r²SCAN, of the electrons alone, at long wavelengths gives KAg₂As (space group P4/nmm, #129) an optical anisotropy Δn of 0.900.

r²SCAN, of the electrons alone, at long wavelengths gives BeP2O6 (space group P43212) an optical anisotropy Δn of 0.007 and a refractive index n of 1.565.

r²SCAN, of the electrons alone, at long wavelengths gives ScAlSe₃ (space group R3m, #160) an optical anisotropy Δn of 0.245 and a refractive index n of 2.565.

HSE06, of the electrons alone, at long wavelengths gives LaO₃H₃ (space group C2/m, #12) an optical anisotropy Δn of 0.040 and a refractive index n of 1.759. Experiment gives LaO3H3 (P63/m) a refractive index of 1.76 (at 589 nm, only one index listed).